DFT results

[MS-B86bl] rhombohedral Ta₂CaBa₂O₈ (space group R3̄m, rhombohedral) (remark: doubtful: the cell and its end members may not have kept one structure): formation energy referenced to the R3̄m phases of Ba₃Ta₂O₈ and Ca₃Ta₂O₈ = 41.67 meV/atom